Simulation summary

We ran HISS on a neutral S-on-Te antisite defect (S_Te) (site 2 of 3) in ordered W0.5Mo0.5S1.25Te0.75 (space group No. 156) (supercell of 48 atoms) and found that its calculated max. energy gap near EF is 0.344 eV and its calculated energy of the lowest unoccupied state relative to the highest occupied state is 0.344 eV.
When substitutional Zn on the Mg site (Zn_Mg) in MgHfN2 (space group No. 141) (sublattice concentration 1/8) is calculated with HSE, the calculated max. energy gap near EF is 1.917 eV and the calculated energy of the lowest unoccupied state relative to the highest occupied state is 1.917 eV.
We ran TM on substitutional Sn on the Ga site (Sn_Ga) (site 5 of 6) in ordered In0.25Ga0.75P0.875As0.125 (space group No. 160) (sublattice concentration 1/18) and found that its calculated max. energy gap near EF is 0.701 eV and its calculated energy of the lowest unoccupied state relative to the highest occupied state is 0.000 eV.
When K2Ca2SbBi (space group P4mm) is calculated with DD-r2SCANH, the calculated max. energy gap near EF is 2.383 eV and the calculated energy of the lowest unoccupied state relative to the highest occupied state is 2.383 eV.
When KSrNb2O6F (space group No. 71) is calculated with HSE, the calculated max. energy gap near EF is 3.396 eV and the calculated energy of the lowest unoccupied state relative to the highest occupied state is 3.396 eV.
We ran N12 on P substituting for Se in CdZnSeTe (space group R3m) (25% P) and found that its calculated max. energy gap near EF is 0.329 eV and its calculated energy of the lowest unoccupied state relative to the highest occupied state is 0.000 eV.
We ran HSE on a neutral O vacancy (next to 2 Ge and 1 Sn) in HfSnGe2O8 (space group C2/m) (36-atom cell) and found that its calculated max. energy gap near EF is 3.190 eV and its calculated energy of the lowest unoccupied state relative to the highest occupied state is 3.190 eV.
We ran HSE on substitutional Li on the Zn site (Li_Zn) in a sheet of zinc molybdenum oxide (ZnMoO4) (sublattice concentration 1/6) and found that its calculated max. energy gap near EF is 3.982 eV, its calculated energy of the lowest unoccupied state relative to the highest occupied state is 0.259 eV and its maximum site-projected spin moment is 0.236 Bohr magnetons.